First-principles data

Q: What does r²SCAN+D3(BJ) give for TiSnPtSe6 in Cm?
A: The calculated minimum direct energy gap is 0.668 eV.

Task: estimate the HSE06 result for Al$_6$PtNiRh$_4$ in I4/mmm.
Answer: E$_{form}$ -1.19 eV per atom